Calculated properties

| crystal | system | functional | remark | result |
|---|---|---|---|---|
| amorphous HfO₂ with 6.7×10¹⁴ OH/cm² | reaction OctPO3H2* → OctPO3H2 at a full inhibitor layer of octylphosphonic acid (bound by OctPO3H2 + OH* → PC8H17O3* + H* + H2O; 5.0 per nm²), simulation cell cross-section 1.19 nm² | transition-state theory on ωB97M-V//r²SCAN+rVV10 | r2SCAN+rVV10 missed its lab check on layers' densities and losses; from a constrained structure, not a true saddle; one patch of a glass that a learned potential made; the loss may only thin the layer; with estimated vibrations | log10 of the net rate per site in s⁻¹, ignoring competing reactions (150 °C) -8.6; log10 of the net rate per site in s⁻¹, ignoring competing reactions (250 °C) -2.5; log10 of the net rate per site in s⁻¹, ignoring competing reactions (350 °C) 1.7; log10 of the net rate per site in s⁻¹, ignoring competing reactions (450 °C) 4.7 |
| bare (100) face of TiN | reaction [C6H5N]H* + ZnEt2 → [C6H5N]ZnEt* + C2H6 (ZnEt2 = diethylzinc) at a full inhibitor layer of aniline (bound by aniline → C6H6N* + ½ H2; 4.5 per nm²), less one molecule per cell,, in-plane cell area 1.78 nm², pressure of the gas 10 Pa | transition-state theory on optB88-vdW//r²SCAN+rVV10 | not checked against measurements; its electronic state is in doubt; with estimated vibrations | log10 of the net rate per site in s⁻¹, ignoring competing reactions (150 °C) -9.4; log10 of the net rate per site in s⁻¹, ignoring competing reactions (250 °C) -7.5; log10 of the net rate per site in s⁻¹, ignoring competing reactions (350 °C) -6.2 |